DFT results

With ωB97M-V//ωB97X-D3(BJ), we obtain for gaseous CrO2(NEtMe) (name: (ethylmethylamido)dioxochromium) (remark: not checked against measurements) an adiabatic electron affinity EA_ad of 2.20 eV. Calculations on γ-InSe (R3m) with Br on 3.12% of the Se sites (5.3×10²⁰ cm⁻³) (bulk layered crystal, periodic array of neutral dopants, site beside 3 In (in its layer's upper half, along z), at the undoped r2SCAN+rVV10 lattice, site symmetry 3m, no spin-orbit coupling) with HSE06 on r2SCAN+rVV10 geometries (remark: not checked against measurements; another form is close in energy, and other methods may prefer it) yield a host-core-aligned shift of the valence band maximum (VBM) with doping of -0.060 eV, a Bloch character retained by the valence band edge of 98 %, a VBM weight on Br of 0.7 %, a ΔE$_C$ on doping (host-core aligned) of -0.088 eV, an unfolded spectral weight of the conduction band minimum of 99 % and a Br character of the CBM of 1.3 %. Calculations on a metal-ferroelectric-metal stack of (001)-oriented P4mm PbTiO$_3$ and Ag(001) electrodes at zero bias (16 cation planes thick, ending in TiO2 below and PbO above, fcc Ag strained to fit the film, abrupt single-domain model, polarized toward the top interface, at the interface that the polarization points away from) with r2SCAN+rVV10 (remark: not checked against measurements; the electrode is strained by up to 5.0%) yield a distance along the interface normal from the film's last cations to the 1st electrode layer of 2.58 Å, a buckling of the first electrode layer of 0.01 Å, a net Bader charge on the half of the electrode adjacent to the interface of 2.37 e/nm², an average atoms-in-molecules (AIM) charge q(O) of the film's outermost oxygen of -1.18 e and a maximum height of the film's O atoms above its outermost cation plane of 0.34 Å. With r²SCAN, we obtain for a substrate-free layer, 1.12 nm thick, parallel to the (101) plane of intermetallic CuAl$_2$ (I4/mcm) (18 atomic planes, both sides ending in Al 0.34 Å above the adjacent Cu plane as cut, ordered F overlayer adsorbed on the upper side at 4.3 atoms nm⁻², current in the [010] direction at 300 K) (remark: not checked against measurements) a ballistic conductance per unit width for a Fermi level shift of -0.2 eV of 9.05 G₀/nm, a ballistic conductance per unit width for a Fermi level shift of -0.1 eV of 7.70 G₀/nm, a ballistic conductance per unit width for a Fermi level shift of +0.1 eV of 7.51 G₀/nm and a ballistic conductance per unit width for a Fermi level shift of +0.2 eV of 7.31 G₀/nm. With optB86b-vdW, we obtain for a parallel bilayer of MgBr2 on ZrSe2 in AbC CaB stacking (sites lettered from the bottom, anions in capitals, strained to a common lattice) (remark: not checked against measurements; sensitive to the choice of valence shells) an E − E(AbC AbC) of 66.72 meV per unit cell and an interlayer distance between facing atomic planes of 3.733 Å. With r2SCAN on HSE06 geometries, we obtain for a Mg–C defect pair ($\mathrm{Mg_{Al}}$–$\mathrm{C_{O}}$) in α-Al$_2$O$_3$ (R$\bar{3}$c) (charge 0, spin 1/2, about C1 symmetry, nucleus: Al with 5 O at 1.79 to 2.06 Å and 1 C at 2.00 Å, 2.0 Å from the atom with the most spin) (remark: the sign means little, as η is near 1) a quadrupole coupling constant C$_Q$(²⁷Al) of -6.53 MHz. Calculations on an O–Si defect pair ($\mathrm{O_{i}}$–$\mathrm{Si_{La}}$) in hexagonal La$_2$O$_3$ (-1 charge state, O site with coordination number 4, point group C1, pseudo-Cs) with RPBE at r2SCAN's lattice (remark: the structure may be metastable in r2SCAN) yield an average distance between the defect Si atom and 4 neighboring O atoms of 1.675 Å. Calculations on CH$_3$CH(CH$_3$)NCCH$_2$* on Al/Cu-terminated η2-CuAl(001), Miller indices in the b < c < a setting with rev-vdW-DF2 (remark: this method missed its lab check) yield an adsorption energy E$_{ads}$ (negative = bound) of -2.71 eV and a formation energy w.r.t. CH$_4$(g) + NH$_3$(g) + H$_2$(g) of 3.45 eV. With DD-r2SCAN, we obtain for a F–Hf defect pair ($\mathrm{F_{i}}$–$\mathrm{Hf_{Si}}$) in quartz (SiO$_2$) (P3$_2$21) (total magnetic moment 0 μB for q = +1 and 1 μB for q = 0, metastable configuration at q = +1) (remark: the same atoms are lower as another defect; a lower electronic state was found; such values missed their lab check) a vertical emission energy for radiative capture of an electron by the defect in charge state +1 of 3.65 eV and a vertical excitation energy from the VBM to the defect level, initial charge state +1 of 6.94 eV. Calculations on Pd substituting for Al ($\mathrm{Pd_{Al}}$) in luzonite Ga$_3$AlAs$_4$ (ordered phase of the alloy) with r2SCAN with HSE06 band edges (remark: a charge may not be stable) yield a highest stable defect charge state of 2 e. With HSE06 ΔSCF on r2SCAN geometries, we obtain for an O atom (neighbours Ga at 1.82 Å (which has 4 O), Ga at 1.95 Å (4 O), Zn at 1.99 Å (4 O)) in amorphous Ga-Zn-O with Ga:Zn = 5:1 (melt-quench model no. 6, without defects) (remark: not checked against measurements; a learned potential made the glass) a ΔBE(O 1s) relative to the O mean in the defect-free film of -0.12 eV. Calculations on Ge–Ge bond breaking in GeH$_2$(OH)–GeH$_3$ by F⁻ accompanied by NH$_4$⁺ in aqueous medium, a molecular model of germanium (3 extra explicit H2O, [preassociated etchant] = 1 M, associative mechanism) with ωB97M-V/C-PCM//B3LYP-D4 (remark: this method missed its lab check; ωB97M-V's barriers for Ge and SiGe are far above those from measured etch rates) yield a maximum Gibbs energy rise from the reactants or any minimum to a later transition state at 25 °C of 118.6 kJ/mol and a decadic logarithm of the Eyring–Polanyi rate per bond in s⁻¹ at 25 °C with the pre-formed etchant complex at 1 mol dm⁻³ of -8.0. With detailed balance with unit sticking on r2SCAN+rVV10//rev-vdW-DF2, we obtain for Rh(EtCp)(cod) adsorbed on Rh(100) (cod: 1,5-cyclooctadiene) (remark: the same calculation in rev-vdW-DF2 missed its lab check on binding energies; an adsorbed state has a lower form, perhaps behind a barrier) a log10 of the desorption rate constant in s⁻¹ at 200 °C of -8.3, a log10 of the desorption rate constant in s⁻¹ at 300 °C of -3.7 and a log10 of the desorption rate constant in s⁻¹ at 400 °C of -0.6. Calculations on the 4H polytype of SiC (P6₃mc) with vanadium substituted for 2.78% of its carbon atoms (1.3×10²¹ dopants per cm³) (supercell with periodic neutral dopants, hexagonal site, 4 nearest-neighbour Si, lattice vectors of the undoped host (r2SCAN), site symmetry m, scalar-relativistic (no SOC)) with r²SCAN (remark: not checked against measurements; another form is close in energy, and other methods may prefer it) yield a calculated mean energy of the second-lowest minority-spin V d level in the gap (above the valence band edge) of 1.80 eV, a calculated bottom of the second-lowest minority-spin V d level in the gap (above the valence band edge) of 1.72 eV, a calculated top of the second-lowest minority-spin V d level in the gap (above the valence band edge) of 1.85 eV, a filling of the second-lowest minority-spin V d level in the gap of 100 % and a share on V of the second-lowest minority-spin V d level in the gap of 59 %. With HSE06, we obtain for oxygen vacancy (V_O) close to the interface between amorphous ZrO$_2$ and amorphous SiO$_2$ (mixed Si/Zr coordination (2 Si, 1 Zr), 1.4 Å inside a-SiO$_2$ from interface 2) (remark: one site in one model; a metastable level; this method missed its lab check) a thermodynamic transition level ε(+2/+1) relative to the valence band maximum of amorphous ZrO$_2$ of 4.19 eV, an E$_{CBM}$(a-ZrO$_2$) − ε(+2/+1) of 0.87 eV, a thermodynamic transition level ε(+2/+1) relative to the valence band maximum of amorphous SiO$_2$ of 4.66 eV, an E$_{CBM}$(a-SiO$_2$) − ε(+2/+1) of 2.81 eV, a thermodynamic transition level ε(+1/0) relative to the valence band maximum of amorphous ZrO$_2$ of 3.08 eV and an E$_{CBM}$(a-ZrO$_2$) − ε(+1/0) of 1.98 eV. With r2SCAN+rVV10, we obtain for a free-standing (101) film of 6 cation layers cut from tetragonal (P42/nmc) Hf0.5Zr0.5O2 (indexed on a 3.6 × 3.6 × 5.2 Å cell, Hf and Zr in alternate planes, with 2 H2O taken up on each face, doped with 2 La for Hf and 1 O vacancy per 45 Å² cell, dopants in the outermost cation layer at the face with the higher vacuum level before doping) (remark: not checked against measurements; includes a lasting rearrangement of the host) an average ECN of La of 6.85, a ⟨d$_{bond}$⟩ of La of 2.444 Å, a ⟨q$_{Bader}$⟩ of La of 2.17 e, a shortest La–La distance of 3.63 Å, a nearest oxygen vacancy–lanthanum distance of 2.51 Å and an average change in bond vectors far from the dopants of 0.02 Å.